{"formula": "MgAu2GeS4", "sg": "#82", "xc": "r²SCAN", "formation energy per atom [eV atom⁻¹]": -0.5}
{"formula": "Cs3CdH5", "sg": "I4/mcm", "xc": "r2SCAN+D4", "formation energy per atom [eV atom⁻¹]": -0.3}